When I-42d CuInS2(110) on F-43m CuBr(110) is calculated with r2SCAN+rVV10, the work of separation W$_{sep}$ is 0.80 J/m2, the shortest cross-interface distance d$_{min}$ is 2.18 angstrom and the interface dipole Δ is -0.10 eV. When a-SiO$_{2}$/largely crystalline HfO$_{2}$ with a mixed ScO_x–NbO_x layer (75% Sc, 25% Nb) is calculated with r2SCAN with HSE06's opening (remark: a learned potential made the glass), the calculated slab band gap is 4.546 eV. We ran r2SCAN+rVV10 with HSE06 band edges on cubic scandium nitride (100) deposited on orthorhombic LiC(101) and found that its VBM of the film relative to the substrate is 2.66 eV and its CBM of the film relative to the substrate is -1.06 eV. When Ca3Au on Ga2AsP(001) is calculated with r2SCAN with HSE06 band edges (remark: this method failed its lab check), the Φ$_{Bn}$ is 0.91 eV and the Φ$_{Bp}$ is 0.90 eV. When interstitial O at the Er$_{3}$Si$_{5}$(11$\bar{2}$1)/Si(001) interface (1.69×10¹⁴ atoms/cm²) is calculated with r²SCAN (remark: an idealized interface; this method failed its lab check), the energy change on moving the impurity from bulk silicon to the interface is -1.87 eV, the impurity segregation energy (interface minus bulk Er$_{3}$Si$_{5}$) is -0.85 eV, the partition energy ΔE$_{part}$ (Er$_{3}$Si$_{5}$ − Si) is -1.02 eV and the ΔSBH for electrons (doped − undoped) is -0.27 eV. We ran r2SCAN with HSE06 band edges on Pd3Pb on c-BN(001) (remark: this method failed its lab check) and found that its Φ$_{Bn}$ is 3.54 eV and its Φ$_{Bp}$ is 2.24 eV. When a TaV$_{2}$ contact to aluminum nitride (000$\bar{1}$) is calculated with r²SCAN, the interface energy is 2.30 J/m2. When tetragonal Ga$_{2}$AsP(100) [zincblende (110)] deposited on cubic gallium arsenide (110) is calculated with r2SCAN+rVV10 with HSE06 band edges (remark: not checked against measurements), the VBM of the film relative to the substrate is -0.22 eV and the CBM of the film relative to the substrate is 0.23 eV. We ran r2SCAN+rVV10 with HSE06 band edges on tetragonal manganese(II) fluoride (100) covered by cubic YPt$_{3}$(110) (remark: this method failed a lab check: a barrier's change between two metals on one substrate) and found that its Φ$_{Bn}$ is 2.45 eV and its Φ$_{Bp}$ is 2.37 eV. We ran r2SCAN with HSE06 band edges on a Mg$_{2}$Au contact to germanium(001) (remark: this method failed its lab check) and found that its Φ$_{Bn}$ is 0.53 eV and its Φ$_{Bp}$ is 0.12 eV. We ran r2SCAN+rVV10 on fcc rhodium(111) with a tetragonal magnesium fluoride (101) overlayer (remark: this method missed its lab check) and found that its total (electronic + ionic) out-of-plane dielectric constant of the film is 4.81. We ran r2SCAN with HSE06 band edges on a lutetium diboride contact to gallium nitride (10$\bar{1}$0) (remark: this method failed its lab check) and found that its Φ$_{Bn}$ is 0.80 eV and its Φ$_{Bp}$ is 2.35 eV.